First-principles data

Formula  Symmetry  System  Theory  Remark  Electron affinity [eV]  measured
AuCu3O2  R-3m  (0001) surface, slab thickness = 8.7 Å  DFT (PBEsol)  -  5.05  -
1T-HfS2  -  isolated sheet, thickness of 3 layers  MS2  -  5.26  -
Al2In3P5  I-4m2  (100) surface, slab thickness = 6.1 Å  DFT (PBE)  -  4.89  -
TiPt2S2Se4  Cm  sheet, 1 layer  PBE+D3(BJ)  doubtful  4.90  -
CsKSe  F-43m  (110) surface, 11.3 Å film  WC  -  1.44  -
TiClF  P63/mmc  (11-20) surface, 8.1 Å film  DFT-LDA  -  4.27  -
alpha-PtO2  P-3m1  sheet, 4 layers  PBE+D3(BJ)  -  5.50  -
wurtzite CdSe  -  (10-10) surface, slab thickness = 14.9 Å  HSE06 hybrid DFT  -  4.26  CdSe (hexagonal, P63mc): electron affinity = 4.95 eV
Sr2MgWO6  I4/m  (100) surface, 5.6 Å film  DFT (PBEsol)  -  2.22  -
O4SiSn  C2221  (110) surface, slab thickness = 15.3 Å  HSE06@PBE  -  5.31  -
NaLiCl2  P4/mmm  (110) surface, 5.4 Å film  DFT (PBEsol)  -  1.54  -
high-temperature clinoenstatite (MgO3Si)  -  (001) surface, slab thickness = 5.0 Å  DFT (PBE)  -  2.54  -